DFT results

With LDA, we obtain for a Cu_{Ir} center in iridium boride IrB (Cmcm, orthorhombic) (1 out of 16) (remark: doubtful: it includes the strain energy of another functional's geometry) a ΔE_sub of 2.64 eV.
Calculations on a Ti_{Hf} center in intermetallic Hf2TaPt9 (P4/mmm, tetragonal) (1 out of 4) with r²SCAN yield a ΔE_sub of 0.71 eV.
Calculations on a Ge_{Al} center (next to 6 Al, 4 Co, 3 Ir and 1 Ni) in intermetallic IrCo2NiAl4 (R-3m, rhombohedral) (1 out of 16) with r²SCAN (remark: doubtful: it includes the strain energy of another functional's geometry) yield a ΔE_sub of 1.41 eV.
Calculations on a Cd_{Zn} center in intermetallic MgYAu2Zn2 (P-3m1, trigonal) (1 out of 12) with PET-OMAD-S (machine-learned potential) yield a ΔE_sub of 0.34 eV.
Calculations on As substituting for Sn in Zr6IrSn2 (P-62m) (1 in 6) with r²SCAN yield a ΔE_sub of -1.29 eV.
With GGA-PBEsol, we obtain for a Sb_{Hg} center in Cu2HgSiSe4 (Pmn21, orthorhombic) (1 out of 4) a ΔE_sub of 1.40 eV.
Calculations on a Sc_{Hf} center in a sheet of hafnium tin selenide HfSn2Se6 (1 out of 4) with SevenNet-l3i5 (machine-learned potential) yield a ΔE_sub of 0.06 eV.
With GGA-PBEsol, we obtain for a Pd_{Ag} center (site 2 of 4) in intermetallic Ag9Ga2Sn (P4/mmm, tetragonal) (1 out of 18) (remark: doubtful) a ΔE_sub of -0.76 eV.
With LDA, we obtain for a Se_{I} center in Mo3S3I (R-3, rhombohedral) (1 out of 4) (remark: doubtful: it includes the strain energy of another functional's geometry) a ΔE_sub of 0.22 eV.
With r²SCAN, we obtain for an Y_{Pd} center in MoSi2-type Ti2Pd (1 out of 9) a ΔE_sub of 3.18 eV.
With r²SCAN+rVV10, we obtain for a Ga_{Cd} center in cesium magnesium cadmium arsenide CsMg2Cd2As3 (Pmmm, orthorhombic) (1 out of 8) (remark: doubtful: it includes the strain energy of another functional's geometry) a ΔE_sub of 0.54 eV.
With r²SCAN+SOC, we obtain for B substituting for C in TiTaAlC (P-6m2) (1 in 8) (remark: doubtful: it includes the strain energy of another functional's geometry) a ΔE_sub of 0.94 eV.
Calculations on a Br_{Te} center in zirconium aluminum telluride Zr6AlTe2 (P31m, trigonal) (1 out of 6) with LDA (remark: doubtful: it includes the strain energy of another functional's geometry) yield a ΔE_sub of 0.99 eV.
Calculations on a Rh_{Cd} center in chalcopyrite CdGeP2 (I-42d, tetragonal) (1 out of 8) with GGA-PBEsol (remark: doubtful: it includes the strain energy of another functional's geometry) yield a ΔE_sub of 0.11 eV.
Calculations on a Pt_{Ni} center in ruthenium nickel boride Ru2NiB2 (P4/mbm, tetragonal) (1 out of 8) with rMS-RPBEl (remark: doubtful: it includes the strain energy of another functional's geometry) yield a ΔE_sub of 0.81 eV.
With r²SCAN, we obtain for a Sr_{Yb} center in ytterbium arsenide Yb4As3 (I-43d, cubic) (1 out of 16) a ΔE_sub of 0.51 eV.